First-principles data

PBEsol on HSE06 geometries gives Co on La's site in hexagonal La2O3 in P-3m1 (charge +3, spin 5/2, about Cs symmetry, nucleus: Co with 4 O at 1.79 to 1.83 Å, part of the defect and with the most spin) (remark: not checked against measurements; a lower, rearranged state exists; not a gapped ground state in this method) a cobalt-59 electric quadrupole coupling constant eQV_zz/h of 49.7 MHz.